{"compound": "orthorhombic Al20 Mg2 Sc1", "space_group": "No. 38", "method": "DFT-r2SCAN", "volume [Å³/atom]": 16.6}
{"compound": "tetragonal Cu1 Ge1 Mg1", "space_group": "No. 129", "method": "DFT-r2SCAN", "volume [Å³/atom]": 16.3}
{"compound": "tetragonal Al1 Li1 Se4 Zn2", "space_group": "No. 82", "system": "neutral aluminum vacancy (V_Al), Al-rich growth conditions", "method": "DFT-r2SCAN", "defect formation enthalpy ΔH_f [eV]": 5.70}
{"compound": "orthorhombic Au1 Ta2", "space_group": "No. 67", "method": "DFT-r2SCAN", "ΔE_f [eV/atom]": -0.05}